Crystal	Space group	Method	K0 [GPa]
GaAlSbAs	R3m, #160	DFT-LDA	64
In4P2AsSb	R3m, #160	GGA-PBE	49